V₅CrAs₄ in P4/m, no. 83 was studied in GGA-PBE, where its cell parameter a equals 9.443 Å and its c equals 3.319 Å.
Within optB86b-vdW+U, Mg₂MnTeO₆ in P1, no. 1 (++− spin pattern) is found to have a largest local spin magnetic moment μ_spin of 4.613 Bohr magnetons.